Simulation summary

crystal & symmetry & case & theory & result \\
\hline
γ-MoC & P-6m2 & +2% biaxial strain in the (10-10) plane & v2-sregTM & density of states N(E) averaged over approximately E$_F$ ± 0.2 eV 0.214 states/eV per atom; Fermi-surface average of v$_F$ 5.350 10⁵ m/s \\
C15 TaCr$_2$ & - & +2% uniaxial strain along [111] & LAK & density of states N(E) averaged over approximately E$_F$ ± 0.2 eV 0.788 states/eV per atom; strain-induced change in total energy 4.543 meV/atom; σ (uniaxial, tension positive) 5.110 GPa \\